DFT results

amorphous InGaZnO4 (a-InGaZnO4), O atom (bonded to 1 In, 1 Ga and 1 Zn; 3.06 Å from the defect) at an O vacancy holding two H (charge 0; as two H on metals; the missing O was bonded to 3 In and 1 Zn; nearest metals In at 2.1 Å, In at 2.3 Å, Zn at 2.3 Å, In at 2.4 Å and Zn at 2.9 Å); LAK on r²SCAN geometries (remark: such values missed their lab check; a learned potential made the glass; includes a lasting rearrangement of the glass); ¹⁷O quadrupole coupling C_Q (eQV_zz/h): -3.53 MHz